Simulation summary

Calculations on Nb2SrPbO6 [P4/mmm, tetragonal] with MACE-MPA-0 (machine-learned potential) yield a bulk modulus K of 172 GPa.
Calculations on cubic tungsten trioxide with LDA (VWN) yield a theoretical smallest direct gap of 1.576 eV. In experiments on WO3 (P21/c), the smallest direct gap is 3.5 eV (direct optical gap, photoelectrochemical).
With PBEsol, we obtain for Pd3PtCo3W [P-4m2, tetragonal] (lattice parameters set to WCo3PtNi3 values) a ⟨dNN⟩ of 2.482 Å and a Pd-site bond length averaged over the 12 nearest neighbours of 2.547 Å.
Calculations on Al4Cu2Ni3Pt [P3m1, trigonal] with EAM (force field) yield a bulk modulus K of 91 GPa.
With PBE, we obtain for KSbSe2 [P2/c] (remark: doubtful: this method may have relaxed the cell to another structure than the given one) an enthalpy of formation of -0.71 eV/atom.
Calculations on Fe2Co2PtNi [P4mm] (-2.4% biaxial strain in the (001) plane) with EAM (force field) yield a strain energy of 6.407 meV atom⁻¹ and a mean biaxial stress (tension positive) of -3.530 GPa.
Calculations on gamma-triphosphorus pentanitride (under biaxial strain of -3.6% in the (001) plane) with LDA (remark: without LO-TO splitting) yield a highest phonon wavenumber at q = 0 (without LO–TO splitting) of 1211 1/cm.
Calculations on InAl5Sb6 [C222] (+3.6% uniaxial strain along [100]) with r²SCAN yield a theoretical band-gap energy of 1.27 eV.